DFT results

Formula & Space group & System & Method & Remark & Result \\
\hline
4H-SiC & P6_3mc & complex of magnesium on the silicon site and boron on the silicon site, 4H polytype, charge -2, spin 1/2, on the quasi-cubic site of Si and the quasi-cubic site of Si, about C1 symmetry, nucleus: Si with 4 C at 1.87 to 1.91 Å, 1.88 Å from the atom with the most spin & DD-PBE0 on HSE06 geometries & - & net spin on the atom (in its Voronoi cell) 0.012 electrons \\
monoclinic HfO2 & - & complex of a lithium interstitial and yttrium on the hafnium site, charge +1, spin 1/2, about C1 symmetry, nucleus: Y with 7 O at 2.16 to 2.35 Å, part of the defect, 2.28 Å from the atom with the most spin & r²SCAN on HSE06 geometries & a lower, rearranged state exists & net spin on the atom (in its Voronoi cell) -0.006 electrons \\
ordered Hf0.5Zr0.5O2 & Pc & complex of gallium on the hafnium site and aluminum on the zirconium site, polar orthorhombic phase, Hf and Zr in alternate (001) planes, charge -1, spin 1/2, about C1 symmetry, nucleus: Hf with 7 O at 2.02 to 2.27 Å, 3.23 Å from the atom with the most spin & HSE06 & this charge is never the stable one & net spin on the atom (in its Voronoi cell) -0.002 electrons; net d spin on the atom (in its PAW sphere) -0.002 electrons \\